At the r2SCAN + one-dimensional multiphonon theory with HSE06 coupling level, N on Ga's site in wurtzite GaN (P63mc) (net spin 0 μB at charge 0 and 1 μB at charge -1, in a metastable form at charge 0) (remark: from an extrapolated curve; other routes probably dominate; depends on where the coupling is taken; such values missed their lab check badly, and real capture can be far faster) shows a direct multiphonon capture cross-section at 300 K (hole capture at charge -1) of 2e-17 cm². According to r2SCAN+rVV10, the reaction [C5H7O2]* + MoCl5 → Cl* + [C5H7O2]MoCl4* at a full inhibitor layer of acetylacetone (enol) (bound by Hacac + OH* → C5H7O2* + H2O; 2.0 per nm²) on amorphous TiO2 with 4.1 OH per nm² (1.46 nm² cell) (remark: not checked against measurements; from a constrained structure, not a true saddle; one patch of a glass that a learned potential made; the constraint may raise the top) has a transition-state energy (relative to the separated reactants) of -0.59 eV and an activation barrier (from the adsorbed state) of 0.30 eV. According to PBEsol ΔSCF on r2SCAN+rVV10 geometries, a C atom (bonded to 3 H and C; one of 2 alike) of intact adsorbed acetylacetone (enol) on pristine TiN (100) facet (coverage 0.86 per nm²) (remark: not checked against measurements; the hole is probably overscreened in this small cell) has a core-level C 1s binding-energy shift (relative to C bonded to 3 H and C in gaseous Hacac, 1.49 Å from its heavy neighbour, after adding the adsorbate-free surface's work function) of -3.09 eV. According to LAK on r2SCAN geometries, an O vacancy (charge +1) in amorphous In-Zn-O with In:Zn = 1:1 (remark: not checked against measurements; a learned potential made the glass; such forms are almost never the stable ones; most sites may ionize in a larger cell; some sites aren't minima in HSE06) has a standard deviation of the whole ESR pattern from In, Ga and H hyperfine splittings (mean over 17 sites) of 245.5 mT, a standard deviation of the whole ESR pattern from In, Ga and H hyperfine splittings (lowest of 17 sites) of 13.5 mT, a standard deviation of the whole ESR pattern from In, Ga and H hyperfine splittings (highest of 17 sites) of 528.9 mT and a scatter (1σ) of the standard deviation of the whole ESR pattern from In, Ga and H hyperfine splittings (over 17 sites) of 156.2 mT. According to r2SCAN+rVV10, the tetragonal P42/nmc phase of ZrO₂ with 6.25% of the O sublattice left vacant without charge compensation (stress-free, Zr32O60 cell) has a mean Bader charge of Zr of 2.55 e and a mean Bader charge of O of -1.36 e. At the optB88-vdW//rev-vdW-DF2 level, cyclo[CH₂CH₂CH₂CH₂CH₂CH]_ads → cyclo[CH₂CH₂CH₂CH₂CHCH]_ads + H_ads at the nickel (111) surface (remark: not checked against measurements) shows a reaction energy (each species adsorbed separately) of -0.22 eV. According to rev-vdW-DF2, the decomposition of surface-bound CH₂OH to surface-bound CH₂ and OH on aluminum-terminated RuAl(100) (remark: this method missed its lab check) has an activation barrier from the adsorbed reactant of 0.60 eV. At the transition-state theory on CCSD(T)//PBE0-D3(BJ) level, the gas-phase reaction Y(OEt)3 → YH(OEt)2 + MeCHO (remark: not checked against measurements; the saddle lies below the separated products) shows a log10 of the high-pressure rate constant in s⁻¹ (200 °C) of -8.0, a log10 of the high-pressure rate constant in s⁻¹ (300 °C) of -3.3 and a log10 of the high-pressure rate constant in s⁻¹ (400 °C) of 0.1. At the transition-state theory on HSE06-D3(BJ)//r2SCAN+rVV10 level, the reaction [C2H5O]* + MoCl5 → Cl* + [C2H5O]MoCl4 at a full inhibitor layer of ethanol (bound by EtOH + OH* → C2H5O* + H2O; 5.4 per nm²), less one molecule per cell, on a-Al₂O₃ (7.2 OH/nm²) (1.11 nm² cell, gas at 10 Pa) (remark: not checked against measurements; no saddle was found; one patch of a glass that a learned potential made; the products lie above the transition state; the slab has a lower form; with estimated vibrations) shows a log10 of the reaction probability per collision (400 °C) of -0.5. According to HISS, an interfacial Si dangling bond (O₂Si back-bonds) at the Si(110)/SiO₂ interface (1.4 Å into the amorphous SiO2 from interface 1, total charge 0, reaction: Si-H + HF → Si-F + H2) (remark: one path at one site in one model; the products have a lower arrangement; not checked against measurements) has an energy of the final state relative to the neutral passivated site alone and HF in the gas of -0.85 eV. At the rev-vdW-DF2 level, nantokite (CuCl) (remark: has imaginary modes) shows an energy of a Pa-3 structure above this one of 0.012 eV/atom and an energy of a P63mc structure above this one of 0.001 eV/atom. According to ωB97M-V//ωB97X-D3(BJ), gaseous W(NHSi(NH2)3)Cl4 has a ground-state spin multiplicity of 2. At the ωB97M-V/SMD//B3LYP-D4 with no outer waters level, the aqueous conversion of [Ba(C2O4)(H2O)8] (tricapped trigonal prismatic, singlet, ligand bound by 1 carboxyl O) to [Ba(C2O4)(H2O)5] (capped trigonal prismatic, singlet, ligand bound by 2 carboxyl O) (balanced by liquid water; ligand, in any protonation state: oxalate) (remark: not checked against measurements) shows a standard Gibbs energy change at 25 °C of -16.2 kJ/mol. At the rev-vdW-DF2 level, the reaction MoO2(NH3)Br* → MoO2Br* + NH3* on Mo/N-terminated β-Mo2N(001) shows a Mo-N distance in the transition state (breaking bond) of 3.26 Å, a magnitude of the transition state's imaginary frequency (rigid slab) of 168 cm-1, a net Bader charge on the adsorbate in the transition state of -0.89 e and a zero-point correction to the forward barrier of -0.02 eV. According to ωB97M-V//ωB97X-D3(BJ), the gas-phase dissociation C2HCl3⁺ → CCl2⁺ + CHCl (parent molecule: trichloroethylene) (remark: not checked against measurements; a ground state's spin is unsure) has a dissociation energy at 0 K of 5.65 eV. At the detailed balance with unit sticking on rev-vdW-DF2 level, Al-terminated Al₃Ti(110) slab carrying adsorbed Al(N(CH₃)₂)Cl₂ (remark: this method missed its lab check on binding energies) shows a log10 of the desorption rate constant in s⁻¹ (200 °C) of -7.4, a log10 of the desorption rate constant in s⁻¹ (300 °C) of -3.0 and a log10 of the desorption rate constant in s⁻¹ (400 °C) of 0.1. At the DD-PBE0 level, an O vacancy in amorphous In-Ga oxide (In:Ga = 1:5) (mean over sites, Fermi level at the conduction band minimum, against ½O2) (remark: a learned potential made the glass; not checked against measurements) shows a formation energy (charge +2) of 5.31 eV and a formation energy (charge 0) of 3.95 eV. According to HSE06 on r2SCAN+rVV10 geometries, NdInO₃ with the ilmenite structure (stress-free, space group R-3) (remark: not checked against measurements; the ilmenite-type cell's phonons weren't tested; 4f levels left out) has a computed band gap of 4.52 eV. At the scalar-relativistic r2SCAN level, the P–Zr pair (neutral atoms, isolated) (lowest electronic state found, classical scattering by the repulsive part of the potential, Zr striking P at rest, by laboratory energy) (remark: not checked against measurements) shows a nuclear stopping cross section (at 395 eV) of 581 eV Å², a nuclear stopping cross section (at 1184 eV) of 1050 eV Å², a nuclear stopping cross section (at 3945 eV) of 1670 eV Å² and a nuclear stopping cross section (at 11836 eV) of 2400 eV Å². According to r2SCAN+rVV10, layered hexagonal Al₀.₇₅Sc₀.₂₅N with Zr donors on 12.5% of the cation sublattice and compensating metal-site vacancies on 4.17% of it, flat layers imposed (stress-free, one quasi-random Al28Sc12Zr6N48 cell) has an effective coordination number of Al of 4.3, a mean bond length of Al of 1.964 Å, an effective coordination number of Zr of 4.7, a mean bond length of Zr of 2.103 Å, an effective coordination number of Sc of 4.7 and a mean bond length of Sc of 2.113 Å. At the HSE level, an Oᵢ center in zinc oxide ZnO (charge +1, spin 1/2, about C1 symmetry, nucleus: Zn with 4 O at 1.91 to 2.07 Å, 2.07 Å from the atom with the most spin) (remark: the isotropic part lacks core polarization) shows a principal ⁶⁷Zn hyperfine value (smallest in size) of -4.33 MHz, a principal ⁶⁷Zn hyperfine value (middle in size) of -10.5 MHz and a principal ⁶⁷Zn hyperfine value (largest in size) of -11.7 MHz. According to PBE0-D3(BJ), gaseous Pt(nacnac)2 (nacnac: N,N'-dimethyl-2,4-pentanediiminato) has a dipole moment of 0.00 D, a HOMO energy of -4.35 eV, a computed HOMO-LUMO gap of 3.86 eV, a zero-point energy of 1030.4 kJ/mol, a standard entropy at 298 K of 618 J/(mol K) and a harmonic wavenumber of the strongest infrared band of 1549 cm-1. According to ωB97M-V/SMD//B3LYP-D4, the aqueous cleavage of the Si-N bond of Si(NHSiH3)(NH2)2-NH2 (a cluster model of silicon nitride) by F⁻ (3 further explicit waters, etchant at 1 mol/L, associative path) (remark: this method missed its lab check; ωB97M-V's Si-N barriers are far below those from measured etch rates) has a gas-phase electronic part of the Gibbs energy barrier at 25 °C of -49.9 kJ/mol, a continuum solvation part of the Gibbs energy barrier at 25 °C of 42.6 kJ/mol, a zero-point part of the Gibbs energy barrier at 25 °C of 15.5 kJ/mol, a thermal enthalpy part of the Gibbs energy barrier at 25 °C of -6.1 kJ/mol and an entropic (-TΔS) part of the Gibbs energy barrier at 25 °C of 67.7 kJ/mol. At the HSE level, Co on Si's site in diamond cubic Si (Fd-3m) (charge 0, spin 1/2, about C3v symmetry, nucleus: Co with 4 Si at 2.31 to 2.33 Å, part of the defect and with the most spin) (remark: transition-metal guests' couplings missed their lab check; not fully relaxed; may be spin-contaminated; the orbital term is left out, and may be large) shows an isotropic ⁵⁹Co hyperfine coupling a of -99.3 MHz and an axial ⁵⁹Co hyperfine coupling b (A∥ = a + 2b) of 77.1 MHz.